crystal  space group  case  theory  ΔH$_f$ [eV atom⁻¹]
Y$_3$MgSn$_2$  P4$_2$/mmc  -  r²SCAN  -0.71
Sr2Fe3O6Se  I-42m  -  HSE  -2.06
Al$_2$ZrS$_5$  P$\bar{3}$m1  -  r2SCAN+rVV10  -1.43
Na$_2$Ti$_5$Se$_8$  Cm  -  r²SCAN  -1.31
LaMgTiN3  Fddd  -  r²SCAN  -1.54
SrRu2O4  I41md  no spin  r²SCAN  -1.58
MgCo$_2$Be$_8$Si  R3m  -  r²SCAN  -0.16
Al2MoO6  P42/mnm  -  r²SCAN  -2.71
CrTi$_2$O$_6$  P$\bar{4}$2$_1$m  -  r2SCAN+U  -2.85
Ir$_3$BSb  P2$_1$/m  -  r2SCAN+rVV10  -0.10
SrFe8Sc4V2O24  P-3m1  -  r2SCAN+U  -2.47
MnAuNbS$_4$  P3m1  -  HSE06+D3  -0.77